First-principles data

With PBEsol ΔSCF on r²SCAN+rVV10 geometries, we obtain for a Cl atom (in Cl2HHfO; bonded to Hf; accepting an H bond from O; one of 2 alike) of the adsorbed product of the step O-HfCl3* + H2O → O-HfCl2(OH)* + HCl (earlier: HfCl4 binds at O-H and loses Cl as HCl) on hydroxylated monoclinic ZrO2(001), with 7.5 bridging OH per nm² (coverage 0.93 per nm²) (remark: its lab check passed, but had no case like this; the product may have lower forms) a core-level Cl 2p3/2 binding energy (from the vacuum level of the adsorbate-free surface, calibrated to one measured line) of 203.26 eV.